First-principles data

compound & symmetry & system & method & remark & result \\
\hline
tin telluride (Sn2Te) & P21/m & - & optB88-vdW & - & D(E) averaged from about 0.4 eV below to about 0.4 eV above EF 0.214 states/eV per atom \\
2H-NbSe2 & - & N_Se center, substituted fraction x = 1/16 & r2SCAN+D3(BJ) & doubtful: the cells may differ in a second way, such as a distortion that only some of them made, so their differences needn't come from the stated change & D(E) averaged from about 0.4 eV below to about 0.4 eV above EF 0.645 states/eV per atom \\
lanthanum indium gallium germanide (La6In2GaGe) & F222 & - & DFT-PBEsol & - & D(E) averaged from about 0.4 eV below to about 0.4 eV above EF 0.870 states/eV per atom; highest Γ-point phonon frequency of the simulation cell 163.9 cm-1 \\
lutetium platinum arsenide (LuPtAs) & P63/mmc & Si_As center, doped with 25% silicon & HLE17 & - & D(E) averaged from about 0.4 eV below to about 0.4 eV above EF 0.297 states/eV per atom \\
V-Mn-Ir compound VMnIr2 & P4/mmm & v_Ir (q = 0) center, 32-atom supercell & DFT-r2SCAN & doubtful & D(E) averaged from about 0.4 eV below to about 0.4 eV above EF 0.820 states/eV per atom; electron spin polarization in an energy window around EF -30.26 %; total magnetization of the cell 17.38 μ_B; largest local spin magnetic moment μ_spin 3.372 μ_B \\
La-Pt-Ga compound La2Pt6Ga & C2/m & - & DFT-HSE06 & - & D(E) averaged from about 0.4 eV below to about 0.4 eV above EF 0.282 states/eV per atom \\
PtRh2CoAl4 & C2/m & - & DFT-r2SCAN & doubtful: the cells may differ in a second way, such as a distortion that only some of them made, so their differences needn't come from the stated change & D(E) averaged from about 0.4 eV below to about 0.4 eV above EF 0.326 states/eV per atom \\
hafnium zirconium carbide (Hf4Zr3C7) & R3m & V_C (q = 0) center (site 5 of 7), 42-atom supercell & DFT-PBEsol & - & D(E) averaged from about 0.4 eV below to about 0.4 eV above EF 0.171 states/eV per atom \\
Co-Al compound CoAl2 & P4/mmm & Pb_Al center, substituted fraction x = 1/16 & DFT-PBEsol & - & D(E) averaged from about 0.4 eV below to about 0.4 eV above EF 0.491 states/eV per atom \\
Sr2Ir4InSb3 & C222 & Ga substituting for Sb (4-fold site), 1 in 9 & DFT-PBEsol & - & D(E) averaged from about 0.4 eV below to about 0.4 eV above EF 0.548 states/eV per atom \\
Fe-Zn-Al compound Fe2ZnAl & P4/mmm & Ga_Al center, substituted fraction x = 1/8 & DFT-PBEsol & - & D(E) averaged from about 0.4 eV below to about 0.4 eV above EF 0.742 states/eV per atom; electron spin polarization in an energy window around EF -56.70 %; total magnetization of the cell 32.21 μ_B; largest local spin magnetic moment μ_spin 2.111 μ_B \\
Y4As3Te & Pmmm & V_Te (q = 0) center, 32-atom supercell & SOGGA & - & D(E) averaged from about 0.4 eV below to about 0.4 eV above EF 0.286 states/eV per atom \\